Calculated properties

| compound | method | formation energy (reference: atom in c-Si) [eV] | hop reaction energy (EFS − EIS) [eV] | E_mig [eV] |
|---|---|---|---|---|
| S hopping along Si⁴⁺-O-Si⁴⁺ in amorphous SiO2, model A (across 28: Si-O-Si 140°) | HSE | 1.65 | 0.270 | 0.8 |